Crystal, Space group, Case, Functional, Remark, Result
Bi2MgTe4, "R-3m, no. 166", p-type conduction, r2SCAN + SOC, "The undoped crystal's own electrons and holes change the coefficient by 10 μV/K or more up to 10¹⁹ per cm³ at 600 K and up to 10²⁰ at 900 K, and the second set's often at heavier doping and lower temperature too. Those values, of which some even have their sign reversed, hang on the gap, and on giving electrons and holes the same relaxation time. r2SCAN usually makes a gap too narrow. HSE06 gives these bands a gap of 0.32 eV", absolute Seebeck coefficient S(T = 900 K) at doping level N = 1e+18 cm⁻³ -44 uV/K; absolute Seebeck coefficient S(T = 900 K) at doping level N = 1e+19 cm⁻³ 63 uV/K; absolute Seebeck coefficient S(T = 900 K) at doping level N = 1e+20 cm⁻³ 234 uV/K; absolute Seebeck coefficient S(T = 900 K) at doping level N = 1e+21 cm⁻³ 142 uV/K
Cu2ZrS3, "C2/m, no. 12", p-type conduction, r2SCAN + SOC, "The undoped crystal's own electrons and holes change the coefficient by 10 μV/K or more up to 10¹⁸ per cm³ at 600 K and up to 10¹⁹ at 900 K, and the second set's often at heavier doping and lower temperature too. Those values, of which some even have their sign reversed, hang on the gap, and on giving electrons and holes the same relaxation time. r2SCAN usually makes a gap too narrow. HSE06 gives these bands a gap of 1.39 eV", absolute Seebeck coefficient S(T = 900 K) at doping level N = 1e+18 cm⁻³ -143 uV/K; absolute Seebeck coefficient S(T = 900 K) at doping level N = 1e+19 cm⁻³ 256 uV/K; absolute Seebeck coefficient S(T = 900 K) at doping level N = 1e+20 cm⁻³ 382 uV/K; absolute Seebeck coefficient S(T = 900 K) at doping level N = 1e+21 cm⁻³ 198 uV/K
monoclinic LiYO2, "P21/c, no. 14", n-type carriers, r2SCAN + SOC, -, absolute Seebeck coefficient S(T = 900 K) at doping level N = 1e+18 cm⁻³ -549 uV/K; absolute Seebeck coefficient S(T = 900 K) at doping level N = 1e+19 cm⁻³ -352 uV/K; absolute Seebeck coefficient S(T = 900 K) at doping level N = 1e+20 cm⁻³ -168 uV/K
Cu2Ga2TeS3, "C2, no. 5", n-type carriers, HSE06 + SOC, -, absolute Seebeck coefficient S(T = 900 K) at doping level N = 1e+18 cm⁻³ -426 uV/K; absolute Seebeck coefficient S(T = 900 K) at doping level N = 1e+19 cm⁻³ -236 uV/K; absolute Seebeck coefficient S(T = 900 K) at doping level N = 1e+20 cm⁻³ -97 uV/K